DFT results

compound; space group; functional; result
ethanedioic acid; P21/c; r2SCAN+D3(BJ); softest optical mode frequency at q = 0 (negative if unstable) 79.84 cm⁻¹
MoRh2Al3; P4/mmm; r2SCAN meta-GGA; volume per atom 14 Å³ per atom